RPBE ΔSCF on r²SCAN+rVV10 geometries gives a surface Ru atom (bonded to 2 H and 9 Ru; level with the adsorbate-free surface's top heavy atom) beside the adsorbed product of the step SiH2* → SiH* + H* (earlier: SiH4 dissociates at its bond to H, then the fragment gives H to the face) on uncovered (0001) face of ruthenium (at a coverage of 0.99/nm²) (remark: its lab check passed, but had no case like this; one H had left the Si atom beforehand, which the equation doesn't show; the product may have lower forms) a core-level Ru 3d5/2 binding energy (from the Fermi level, calibrated to one measured line) of 279.74 eV and a core-level Ru 3d5/2 binding-energy shift (relative to the substrate's own line) of -0.25 eV.